| Formula | System | Method | Remark | Result |
|---|---|---|---|---|
| InAlP<sub>2</sub> (P-4m2) with C replacing 3.12% of the P atoms, i.e. 6.8×10²⁰ C atoms per cm³ | ordered alloy, periodic array of neutral dopants, at the undoped r2SCAN lattice, no spin-orbit coupling | DFT-r2SCAN | not checked against measurements | folding-corrected band slope dE/dk at the Fermi surface relative to the undoped band's 0.97; unfolded spectral weight at the Fermi level 98 %; C character of the band at the Fermi surface 2.6 %; host band weight on the substitution site before doping (at the Fermi surface) 2.4 % |
| BAs (F-43m) with Si replacing 1.56% of the B atoms (5.7×10²⁰ cm⁻³) | periodic array of neutral dopants, at the undoped r2SCAN lattice, no spin-orbit coupling | LAK on r2SCAN geometries | not checked against measurements | folding-corrected band slope dE/dk at the Fermi surface relative to the undoped band's 0.98; unfolded spectral weight at the Fermi level 94 %; Si character of the band at the Fermi surface 3.3 %; host band weight on the substitution site before doping (at the Fermi surface) 0.7 % |
| cubic SrTiO<sub>3</sub> (Pm-3m) with Hf at 3.7% of the Ti positions and a dopant density of 6.2 × 10²⁰ /cm³ | periodic array of neutral dopants, at the undoped r2SCAN lattice, no spin-orbit coupling | LAK on r2SCAN geometries | not checked against measurements; forms that distort the whole host were lower | ratio of doped to pristine conduction band velocity where E<sub>F</sub> would lie with one electron per dopant, corrected for the array's zone folding 1.01; spectral weight of the unfolded conduction band at the level corresponding to one electron per dopant 82 %; Hf character of the CB (at E<sub>F</sub> for 1 e⁻ per dopant) 0.2 %; projected weight of the undoped conduction band on the atom to be replaced, at the level one electron per dopant would reach 3.6 % |
| zirconium-doped TiO<sub>2</sub> in the anatase (I41/amd) structure (Zr on 6.25% of Ti sites, 1.8×10²¹ Zr atoms per cm³) | periodic array of neutral dopants, at the undoped r2SCAN lattice, no spin-orbit coupling | TASK on r2SCAN geometries | not checked against measurements | ratio of doped to pristine conduction band velocity where E<sub>F</sub> would lie with one electron per dopant, corrected for the array's zone folding 1.02; spectral weight of the unfolded conduction band at the level corresponding to one electron per dopant 93 %; Zr character of the CB (at E<sub>F</sub> for 1 e⁻ per dopant) 0.5 %; projected weight of the undoped conduction band on the atom to be replaced, at the level one electron per dopant would reach 6.0 % |
| BAs (F-43m) with S on 1.56% of the As sites (5.7×10²⁰ cm⁻³) | periodic array of neutral dopants, at the undoped r2SCAN lattice, no spin-orbit coupling | DFT-r2SCAN | not checked against measurements | folding-corrected band slope dE/dk at the Fermi surface relative to the undoped band's 0.95; unfolded spectral weight at the Fermi level 84 %; S character of the band at the Fermi surface 5.7 %; host band weight on the substitution site before doping (at the Fermi surface) 0.9 % |
| GaSb (F-43m) with Mg replacing 3.12% of the Ga atoms (5.5×10²⁰ cm⁻³) | periodic array of neutral dopants, at the undoped r2SCAN+rVV10 lattice, no spin-orbit coupling | DFT-r2SCAN | not checked against measurements | folding-corrected band slope dE/dk at the Fermi surface relative to the undoped band's 0.97; unfolded spectral weight at the Fermi level 96 %; Mg character of the band at the Fermi surface 0.4 %; host band weight on the substitution site before doping (at the Fermi surface) 0.7 % |
| InAlP<sub>2</sub> (P-4m2) at a substitutional Mg doping level of 1.4×10²¹/cm³ (12.5% of In positions) | ordered alloy, periodic array of neutral dopants, at the undoped r2SCAN lattice, no spin-orbit coupling | LAK on r2SCAN geometries | not checked against measurements | folding-corrected band slope dE/dk at the Fermi surface relative to the undoped band's 0.91; unfolded spectral weight at the Fermi level 89 %; Mg character of the band at the Fermi surface 1.2 %; host band weight on the substitution site before doping (at the Fermi surface) 2.2 % |
| 2H-MoSe<sub>2</sub> (space group P63/mmc) with O replacing 1% of the Se atoms (3.2×10²⁰ cm⁻³) | bulk layered crystal, periodic array of neutral dopants, at the undoped r2SCAN+rVV10 lattice, no spin-orbit coupling | r2SCAN on r2SCAN+rVV10 geometries | not checked against measurements | ratio of doped to pristine conduction band velocity where E<sub>F</sub> would lie with one electron per dopant, corrected for the array's zone folding 0.96; spectral weight of the unfolded conduction band at the level corresponding to one electron per dopant 97 %; O character of the CB (at E<sub>F</sub> for 1 e⁻ per dopant) 0.3 %; projected weight of the undoped conduction band on the atom to be replaced, at the level one electron per dopant would reach 0.2 % |
| cubic BN (F-43m) with C at 6.25% of the N positions and a dopant density of 5.3 × 10²¹ /cm³ | periodic array of neutral dopants, at the undoped r2SCAN lattice, no spin-orbit coupling | DFT-r2SCAN | not checked against measurements; the mass is rough, as the band is strongly mixed | folding-corrected band slope dE/dk at the Fermi surface relative to the undoped band's 0.96 |
| rutile GeO<sub>2</sub>:Si (P42/mnm) with Si_Ge on 4.17% of Ge sites, 1.5×10²¹ cm⁻³ | periodic array of neutral dopants, at the undoped r2SCAN lattice, no spin-orbit coupling | HSE06 on r2SCAN geometries | not checked against measurements | ratio of doped to pristine conduction band velocity where E<sub>F</sub> would lie with one electron per dopant, corrected for the array's zone folding 0.99; spectral weight of the unfolded conduction band at the level corresponding to one electron per dopant 99 %; Si character of the CB (at E<sub>F</sub> for 1 e⁻ per dopant) 0.7 %; projected weight of the undoped conduction band on the atom to be replaced, at the level one electron per dopant would reach 2.4 % |
| 2H-WSe<sub>2</sub> (space group P63/mmc) with P replacing 1% of the Se atoms (3.2×10²⁰ cm⁻³) | bulk layered crystal, periodic array of neutral dopants, at the undoped r2SCAN+rVV10 lattice, no spin-orbit coupling | LAK on r2SCAN+rVV10 geometries | not checked against measurements; the mass is rough, as the band is strongly mixed | folding-corrected band slope dE/dk at the Fermi surface relative to the undoped band's 0.91 |
| GaAlAs<sub>2</sub> (P-4m2) doped with zinc to 3.4×10²⁰ cm⁻³ (3.12% of the aluminum sites) | ordered alloy, periodic array of neutral dopants, at the undoped r2SCAN lattice, no spin-orbit coupling | DFT-r2SCAN | not checked against measurements | folding-corrected band slope dE/dk at the Fermi surface relative to the undoped band's 0.96; unfolded spectral weight at the Fermi level 90 %; Zn character of the band at the Fermi surface 2.2 %; host band weight on the substitution site before doping (at the Fermi surface) 0.2 % |